Simulation summary

reaction Al(hfac)Cl* → Al(hfac)* + Cl* on Al/Cu-terminated θ-CuAl2(101), hfac: hexafluoroacetylacetonate | harmonic transition-state theory on RPBE//rev-vdW-DF2 | log₁₀ of the forward rate constant k_f (s⁻¹) at 200 °C 7.9 | log₁₀ of the forward rate constant k_f (s⁻¹) at 300 °C 8.7 | log₁₀ of the forward rate constant k_f (s⁻¹) at 400 °C 9.4 | log10 k_b (s⁻¹ per site, unit coverages) at 300 °C 10.9
reaction Ni(tmeda)* → Ni(CH3N(CH2)CH2CH2N(CH3)CH3)* + H* on Al-terminated NiAl(100), tmeda: tetramethylethylenediamine | harmonic transition-state theory on RPBE//rev-vdW-DF2 (remark: the barrier may be too low, as DFT didn't follow the whole path) | log₁₀ of the forward rate constant k_f (s⁻¹) at 200 °C 0.2 | log₁₀ of the forward rate constant k_f (s⁻¹) at 300 °C 2.4 | log₁₀ of the forward rate constant k_f (s⁻¹) at 400 °C 4.0 | log10 k_b (s⁻¹ per site, unit coverages) at 300 °C -3.8
CFO(a) → CF(a) + O(a) on the Ru(0001) surface with a preadsorbed oxygen density of 9.8 atoms/nm², 1.02 nm² cell | harmonic transition-state theory on RPBE//rev-vdW-DF2 (remark: the barrier may be too high, as the path starts above the reactants' lowest state; the layer rearranges into a higher form than its reference, and a lower one may exist) | log₁₀ of the forward rate constant k_f (s⁻¹) at 200 °C -4.8 | log₁₀ of the forward rate constant k_f (s⁻¹) at 300 °C -1.7 | log₁₀ of the forward rate constant k_f (s⁻¹) at 400 °C 0.5 | log10 k_b (s⁻¹ per site, unit coverages) at 300 °C -0.7
reaction Zr(CH3O)(MeCp)(CH3)* → Zr(CH3O)(MeCp)* + CH3* on Si-terminated ZrSi2(021) (axes c < a < b) | harmonic transition-state theory on RPBE//rev-vdW-DF2 (remark: DFT didn't follow the whole path) | log₁₀ of the forward rate constant k_f (s⁻¹) at 200 °C 9.2 | log₁₀ of the forward rate constant k_f (s⁻¹) at 300 °C 9.7 | log₁₀ of the forward rate constant k_f (s⁻¹) at 400 °C 10.1 | log10 k_b (s⁻¹ per site, unit coverages) at 300 °C -0.4
CH2CHC(a) → CHCHC(a) + H(a) on the Pt(111) facet | harmonic transition-state theory on optB88-vdW//rev-vdW-DF2 (remark: the same calculation in rev-vdW-DF2 missed its lab check on barriers) | log₁₀ of the forward rate constant k_f (s⁻¹) at 200 °C 1.8 | log₁₀ of the forward rate constant k_f (s⁻¹) at 300 °C 3.8 | log₁₀ of the forward rate constant k_f (s⁻¹) at 400 °C 5.3 | log10 k_b (s⁻¹ per site, unit coverages) at 300 °C 6.7
the reaction H2O2* → 2 OH* on Ir(111) precovered with 2.9 CH2CHCH2 per nm², 1.03 nm² cell | harmonic transition-state theory on optB88-vdW//rev-vdW-DF2 (remark: the same calculation in rev-vdW-DF2 missed its lab check on clean surfaces' barriers) | log₁₀ of the forward rate constant k_f (s⁻¹) at 200 °C 11.6 | log₁₀ of the forward rate constant k_f (s⁻¹) at 300 °C 11.8 | log₁₀ of the forward rate constant k_f (s⁻¹) at 400 °C 11.9 | log10 k_b (s⁻¹ per site, unit coverages) at 300 °C -9.9
HCOOH* dissociation to HCOO* + H* on CO/Mo(321) with 9.0 CO species/nm², 1.11 nm² cell | harmonic transition-state theory on r²SCAN+rVV10//rev-vdW-DF2 (remark: the same calculation in rev-vdW-DF2 missed its lab check on clean surfaces' barriers; the surface itself rearranges; the layer has a lower arrangement that the search missed; the search may have missed a lower arrangement of the layer) | log₁₀ of the forward rate constant k_f (s⁻¹) at 200 °C 5.9 | log₁₀ of the forward rate constant k_f (s⁻¹) at 300 °C 7.1 | log₁₀ of the forward rate constant k_f (s⁻¹) at 400 °C 8.0
the reaction HfCp(NH)Cl* → HfCpNCl* + H* on Hf/N-terminated HfN(100) | harmonic transition-state theory on rev-vdW-DF2 (remark: this method missed its lab check on barriers; the barrier may be too low, as DFT didn't follow the whole path) | log₁₀ of the forward rate constant k_f (s⁻¹) at 200 °C -2.3 | log₁₀ of the forward rate constant k_f (s⁻¹) at 300 °C 0.4 | log₁₀ of the forward rate constant k_f (s⁻¹) at 400 °C 2.2 | log10 k_b (s⁻¹ per site, unit coverages) at 300 °C 3.4
reaction of adsorbed Ni(tmeda)Cl2 with adsorbed AlH(CH3)2 to give adsorbed Ni(tmeda)Cl and adsorbed AlH(CH3)2Cl on Al-terminated Ni2Al3(10-11), tmeda: tetramethylethylenediamine | harmonic transition-state theory on r²SCAN+rVV10//rev-vdW-DF2 (remark: the same calculation in rev-vdW-DF2 missed its lab check on barriers; a lower path, on which other bonds change too, may exist; a much lower path may exist) | log10(k_f/s⁻¹) at 200 °C, per site at unit coverages -0.2 | log10(k_f/s⁻¹) at 300 °C, per site at unit coverages 2.1 | log10(k_f/s⁻¹) at 400 °C, per site at unit coverages 3.7 | log10 k_b (s⁻¹ per site, unit coverages) at 300 °C -2.2
the reaction AlF2* → AlF* + F* on Al/Ru-terminated RuAl(110) | harmonic transition-state theory on r²SCAN+rVV10//rev-vdW-DF2 (remark: the same calculation in rev-vdW-DF2 missed its lab check on barriers; the slab's lower magnetic state isn't used) | log₁₀ of the forward rate constant k_f (s⁻¹) at 200 °C 8.6 | log₁₀ of the forward rate constant k_f (s⁻¹) at 300 °C 9.4 | log₁₀ of the forward rate constant k_f (s⁻¹) at 400 °C 9.9 | log10 k_b (s⁻¹ per site, unit coverages) at 300 °C 12.8
CH3NH* → CH3N* + H* on Si-terminated HfSi(210) (b < c < a) | harmonic transition-state theory on RPBE//rev-vdW-DF2 | log₁₀ of the forward rate constant k_f (s⁻¹) at 200 °C 4.5 | log₁₀ of the forward rate constant k_f (s⁻¹) at 300 °C 6.0 | log₁₀ of the forward rate constant k_f (s⁻¹) at 400 °C 7.1 | log10 k_b (s⁻¹ per site, unit coverages) at 300 °C 0.9
dissociation of adsorbed HCHO into adsorbed CH2 and O on Si/Ti-terminated C54 TiSi2(131) (a < b < c setting) | harmonic transition-state theory on rev-vdW-DF2 (remark: this method missed its lab check on barriers) | log₁₀ of the forward rate constant k_f (s⁻¹) at 200 °C 5.4 | log₁₀ of the forward rate constant k_f (s⁻¹) at 300 °C 6.8 | log₁₀ of the forward rate constant k_f (s⁻¹) at 400 °C 7.7 | log10 k_b (s⁻¹ per site, unit coverages) at 300 °C -7.5 | log10 of the fraction of gas-phase collisions with the surface that lead to reaction at 300 °C 0.0
hydrogenation of hfac* by CH3OH* to hfacH* and CH3O* on Rh(100), Hhfac: hexafluoroacetylacetone (enol), hfac: hexafluoroacetylacetonate | harmonic transition-state theory on rev-vdW-DF2 (remark: this method missed its lab check on barriers; a lower minimum lies just before the saddle) | log10(k_f/s⁻¹) at 200 °C, per site at unit coverages 13.0 | log10(k_f/s⁻¹) at 300 °C, per site at unit coverages 12.7 | log10(k_f/s⁻¹) at 400 °C, per site at unit coverages 12.5
reaction CH3NH* → CH2NH* + H* on Al-terminated D023-ZrAl3(110) | harmonic transition-state theory on optB88-vdW//rev-vdW-DF2 (remark: the same calculation in rev-vdW-DF2 missed its lab check on barriers) | log₁₀ of the forward rate constant k_f (s⁻¹) at 200 °C -7.7 | log₁₀ of the forward rate constant k_f (s⁻¹) at 300 °C -4.2 | log₁₀ of the forward rate constant k_f (s⁻¹) at 400 °C -1.6 | log10 k_b (s⁻¹ per site, unit coverages) at 300 °C 3.0
cleavage of SiH2Cl2* into SiH2Cl* + Cl* on a TaSi2(10-12) slab terminated by Si and pre-covered by 3.9 N(CH3)2 per nm², 1.53 nm² cell | harmonic transition-state theory on optB88-vdW//rev-vdW-DF2 (remark: the same calculation in rev-vdW-DF2 missed its lab check on clean surfaces' barriers; an adsorbed state may be short-lived; it may split as it lands; the layer rearranges into a higher form than its reference, and a lower one may exist; further bonds break past the saddle) | log₁₀ of the forward rate constant k_f (s⁻¹) at 200 °C 1.6 | log₁₀ of the forward rate constant k_f (s⁻¹) at 300 °C 3.2 | log₁₀ of the forward rate constant k_f (s⁻¹) at 400 °C 4.3
elementary step Si3H8* → SiH3SiH2SiH2* + H* on the Ni/Si-terminated NiSi(111) surface precovered by 1.3 iPr-amd nm⁻², 1.54 nm² cell, iPr-amd: N,N'-diisopropylacetamidinate | harmonic transition-state theory on r²SCAN+rVV10//rev-vdW-DF2 (remark: the same calculation in rev-vdW-DF2 missed its lab check on clean surfaces' barriers; an adsorbed state may be short-lived; only a state on top of the layer, and a chemisorbed one may have been missed; it may split as it lands; getting through the layer probably has a higher barrier) | log₁₀ of the forward rate constant k_f (s⁻¹) at 200 °C 13.0 | log₁₀ of the forward rate constant k_f (s⁻¹) at 300 °C 13.1 | log₁₀ of the forward rate constant k_f (s⁻¹) at 400 °C 13.1